Within r²SCAN with HSE06's shift, glassy Ti$_{0.85}$Te$_{0.15}$O$_{2}$ (remark: a learned potential made the glass) is found to have a calculated optical gap E$_{opt}$ from Tauc extrapolation of 3.79 eV and a refractive index n at λ = 633 nm of 2.388.

glassy ZrO$_{2}$-Bi$_{2}$O$_{3}$-Nb$_{2}$O$_{5}$ (26.7 mol% Bi$_{2}$O$_{3}$ and 6.7 mol% Nb$_{2}$O$_{5}$, balance ZrO$_{2}$) was studied in r²SCAN with HSE06's shift (remark: a learned potential made the glass), where its calculated optical gap E$_{opt}$ from Tauc extrapolation equals 3.76 eV and its refractive index n at λ = 633 nm equals 2.319.

Within r²SCAN with HSE06's shift, amorphous Al50Si50 oxynitride with 41% N (remark: a learned potential made the glass) is found to have a calculated optical gap E$_{opt}$ from Tauc extrapolation of 5.01 eV and a refractive index n at λ = 633 nm of 1.801.

glassy ZrO$_{1.83}$N$_{0.12}$ was studied in r²SCAN with HSE06's shift (remark: a learned potential made the glass), where its calculated optical gap E$_{opt}$ from Tauc extrapolation equals 4.19 eV and its refractive index n at λ = 633 nm equals 2.269.

Within r²SCAN with HSE06's shift, amorphous Ti30Nb26Ta24Bi20 oxide (remark: a learned potential made the glass) is found to have a calculated optical gap E$_{opt}$ from Tauc extrapolation of 3.99 eV and a refractive index n at λ = 633 nm of 2.246.

Within r²SCAN with HSE06's shift, glassy Si$_{0.89}$Zr$_{0.11}$O$_{1.45}$N$_{0.36}$ (remark: a learned potential made the glass) is found to have a calculated optical gap E$_{opt}$ from Tauc extrapolation of 4.53 eV and a refractive index n at λ = 633 nm of 1.682.

amorphous La54Zr46 oxynitride with 12% N was studied in r²SCAN with HSE06's shift (remark: a learned potential made the glass), where its calculated optical gap E$_{opt}$ from Tauc extrapolation equals 3.77 eV and its refractive index n at λ = 633 nm equals 2.198.

glassy Ga$_{2}$O$_{3}$-SiO$_{2}$-WO$_{3}$ (34.2 mol% Ga$_{2}$O$_{3}$ and 25.5 mol% WO$_{3}$, balance SiO$_{2}$) was studied in r²SCAN with HSE06's shift (remark: a learned potential made the glass), where its calculated optical gap E$_{opt}$ from Tauc extrapolation equals 4.54 eV and its refractive index n at λ = 633 nm equals 1.721.

Within r²SCAN with HSE06's shift, glassy Al$_{2}$O$_{3}$-doped SiO$_{2}$ (17 mol% Al$_{2}$O$_{3}$) (remark: a learned potential made the glass) is found to have a calculated optical gap E$_{opt}$ from Tauc extrapolation of 6.76 eV and a refractive index n at λ = 633 nm of 1.508.

glassy Si$_{0.69}$Ba$_{0.31}$O$_{1.25}$N$_{0.29}$ was studied in r²SCAN with HSE06's shift (remark: a learned potential made the glass), where its calculated optical gap E$_{opt}$ from Tauc extrapolation equals 5.19 eV and its refractive index n at λ = 633 nm equals 1.687.

Within r²SCAN with HSE06's shift, glassy Se$_{70}$Te$_{25}$P$_{5}$ (remark: a learned potential made the glass; this method failed a lab check: Tauc gap, between like materials) is found to have a calculated optical gap E$_{opt}$ from Tauc extrapolation of 0.984 eV.

Within r²SCAN with HSE06's shift, glassy La$_{2}$O$_{3}$-doped HfO$_{2}$ (5.8 mol% La$_{2}$O$_{3}$) (remark: a learned potential made the glass) is found to have a calculated optical gap E$_{opt}$ from Tauc extrapolation of 5.51 eV and a refractive index n at λ = 633 nm of 2.086.

Within r²SCAN with HSE06's shift, glassy Sb$_{56}$S$_{31}$Si$_{13}$ (remark: a learned potential made the glass; this method failed a lab check: Tauc gap, between like materials) is found to have a calculated optical gap E$_{opt}$ from Tauc extrapolation of 0.383 eV.

glassy La$_{2}$O$_{3}$-HfO$_{2}$-PbO (33.3 mol% La$_{2}$O$_{3}$ and 16 mol% PbO, balance HfO$_{2}$) was studied in r²SCAN with HSE06's shift (remark: a learned potential made the glass), where its calculated optical gap E$_{opt}$ from Tauc extrapolation equals 4.01 eV and its refractive index n at λ = 633 nm equals 2.137.

glassy Si$_{0.54}$B$_{0.46}$O$_{1.49}$N$_{0.18}$ was studied in r²SCAN with HSE06's shift (remark: a learned potential made the glass), where its calculated optical gap E$_{opt}$ from Tauc extrapolation equals 5.75 eV and its refractive index n at λ = 633 nm equals 1.502.

glassy Al$_{2}$O$_{3}$-SiO$_{2}$-P$_{2}$O$_{5}$-B$_{2}$O$_{3}$ (39.1 mol% Al$_{2}$O$_{3}$, 9.4 mol% P$_{2}$O$_{5}$ and 7.8 mol% B$_{2}$O$_{3}$, balance SiO$_{2}$) was studied in r²SCAN with HSE06's shift (remark: a learned potential made the glass), where its calculated optical gap E$_{opt}$ from Tauc extrapolation equals 6.64 eV and its refractive index n at λ = 633 nm equals 1.528.